Calculated properties

| Compound | Space group | Functional | Result |
|---|---|---|---|
| MgSe3Si | P21/c, No. 14 | r2SCAN+rVV10 | magnesium electric field gradient (V_zz) 1.65 ×10²¹ V/m²; η_Q(Mg) 0.89; size of the Mg NMR quadrupolar coupling C_Q 7.92 MHz; Mg NQR frequency ν_NQR (highest line) 2.13 MHz; silicon electric field gradient (V_zz) -2.90 ×10²¹ V/m²; η_Q(Si) 0.94 |
| Hf3NbRu2 | P4/mmm | r2SCAN | niobium electric field gradient (V_zz) 3.64 ×10²¹ V/m²; η_Q(Nb) 0.00; size of the Nb NMR quadrupolar coupling C_Q 28.2 MHz; Nb NQR frequency ν_NQR (highest line) 4.70 MHz; ruthenium electric field gradient (V_zz) -1.22 ×10²¹ V/m²; η_Q(Ru) 0.00 |
| In3CrS6 | R3 | r2SCAN | chromium electric field gradient (V_zz) -0.047 ×10²¹ V/m²; η_Q(Cr) 0.80; size of the Cr NMR quadrupolar coupling C_Q 0.169 MHz; Cr NQR frequency ν_NQR (highest line) 0.093 MHz |
| Ba2Ge5Zn3 | Ibam, No. 72 | r2SCAN | barium electric field gradient (V_zz) 3.00 ×10²¹ V/m²; η_Q(Ba) 0.52; size of the Ba NMR quadrupolar coupling C_Q 17.1 MHz; Ba NQR frequency ν_NQR (highest line) 8.95 MHz |
| Ba3Ge4In2Zn2 | P-3m1, No. 164 | r2SCAN | zinc electric field gradient (V_zz) 10.3 ×10²¹ V/m²; η_Q(Zn) 0.00; size of the Zn NMR quadrupolar coupling C_Q 30.4 MHz; Zn NQR frequency ν_NQR (highest line) 9.11 MHz; indium electric field gradient (V_zz) 4.95 ×10²¹ V/m²; η_Q(In) 0.00 |
| SrPb3I2Br6 | C2/m | r2SCAN+rVV10 | strontium electric field gradient (V_zz) -2.15 ×10²¹ V/m²; η_Q(Sr) 0.47; size of the Sr NMR quadrupolar coupling C_Q 15.9 MHz; Sr NQR frequency ν_NQR (highest line) 2.60 MHz; iodine electric field gradient (V_zz) -26.4 ×10²¹ V/m²; η_Q(I) 0.99 |
| K2LiLuBi2 | Ibam | r2SCAN+rVV10 | potassium electric field gradient (V_zz) -0.31 ×10²¹ V/m²; η_Q(K) 0.52; size of the K NMR quadrupolar coupling C_Q 0.448 MHz; K NQR frequency ν_NQR (highest line) 0.234 MHz; lithium electric field gradient (V_zz) 0.052 ×10²¹ V/m²; η_Q(Li) 0.96 |
| Ca2IrNZn | P4/mmm, No. 123 | r2SCAN | calcium electric field gradient (V_zz) -3.68 ×10²¹ V/m²; η_Q(Ca) 0.85; size of the Ca NMR quadrupolar coupling C_Q 3.63 MHz; Ca NQR frequency ν_NQR (highest line) 0.717 MHz; zinc electric field gradient (V_zz) -4.64 ×10²¹ V/m²; η_Q(Zn) 0.00 |
| GaNbRh | P-62m, No. 189 | r2SCAN | niobium electric field gradient (V_zz) 5.13 ×10²¹ V/m²; η_Q(Nb) 0.65; size of the Nb NMR quadrupolar coupling C_Q 39.7 MHz; Nb NQR frequency ν_NQR (highest line) 6.38 MHz; gallium electric field gradient (V_zz) 6.70 ×10²¹ V/m²; η_Q(Ga) 0.24 |
| Er2PbS4 | Pnma, No. 62 | r2SCAN | lead electric field gradient (V_zz) -4.95 ×10²¹ V/m²; η_Q(Pb) 0.54 |
| BeO4Rb2Si | Fddd, No. 70 | r2SCAN | rubidium electric field gradient (V_zz) 4.17 ×10²¹ V/m²; η_Q(Rb) 0.26; size of the Rb NMR quadrupolar coupling C_Q 13.4 MHz; Rb NQR frequency ν_NQR (highest line) 6.80 MHz; beryllium electric field gradient (V_zz) 0.047 ×10²¹ V/m²; η_Q(Be) 0.05 |
| Al3Ge2Hf2 | C2/m, No. 12 | r2SCAN | hafnium electric field gradient (V_zz) -12.7 ×10²¹ V/m²; η_Q(Hf) 0.09; size of the Hf NMR quadrupolar coupling C_Q 1036 MHz; Hf NQR frequency ν_NQR (highest line) 222 MHz; germanium electric field gradient (V_zz) 5.31 ×10²¹ V/m²; η_Q(Ge) 0.10 |